| crystal | space group | system | theory | remark | result | experiment |
|---|---|---|---|---|---|---|
| lithium bismuth oxide (Li₃BiO₄) | I4/mmm | - | PBEsol | - | hole effective mass (harmonic mean over directions) 1.322 m_0 | - |
| yttrium gallium oxide (Y₃GaO₆) | Cmc2₁ | - | HSE06 | doubtful | hole effective mass (harmonic mean over directions) 1.835 m_0 | - |
| rubidium vanadium nitride (RbVN₂) | Fd3̄m | - | LDA | doubtful | hole effective mass (harmonic mean over directions) 0.250 m_0 | - |
| WO3 | P4/nmm | +2.25% shear strain between [100] and [001] | HSE06 | doubtful | hole effective mass (harmonic mean over directions) 1.532 m_0 | - |
| CHN₅O₃ | Cc | - | r2SCAN+D3(BJ) | doubtful | hole effective mass (harmonic mean over directions) 4.071 m_0 | - |
| CaS₂C₂O₆Cl₆ | R3̄ | - | rev-vdW-DF2 | doubtful | hole effective mass (harmonic mean over directions) 3.186 m_0 | - |
| Al6Si5 | R-3c | at 5 GPa | PBEsol | - | hole effective mass (harmonic mean over directions) 0.339 m_0 | - |
| lithium indium carbide (LiInC) | P6₃/mmc | - | PBEsol | doubtful: the gap is so narrow that the bands may be inverted | hole effective mass (harmonic mean over directions) 0.092 m_0 | - |
| zinc-blende GaN | F-43m | +1.6% uniaxial strain along [110] | r2SCAN | - | hole effective mass (harmonic mean over directions) 0.414 m_0; ΔE vs. the undeformed cell 2.543 meV per atom; tension-positive uniaxial stress 4.533 GPa | unstrained GaN (P63mc): hole mass 0.6 m_e (300 K) |
| titanium tin platinum sulfide (TiSnPtS₆) | R3 | -1% isotropic strain within the (0001) plane | r2SCAN+D3(BJ) | - | hole effective mass (harmonic mean over directions) 1.121 m_0; ΔE vs. the undeformed cell 2.090 meV per atom; average of the two in-plane principal stresses (tension taken as positive) -1.551 GPa | - |
| CaSc2O4 | Pnma | +4.5% uniaxial strain along [010] | r2SCAN | - | hole effective mass (harmonic mean over directions) 1.767 m_0; ΔE vs. the undeformed cell 20.59 meV per atom; tension-positive uniaxial stress 12.27 GPa | - |
| ScOF | Pmmn | - | PBEsol | doubtful | hole effective mass (harmonic mean over directions) 1.453 m_0 | - |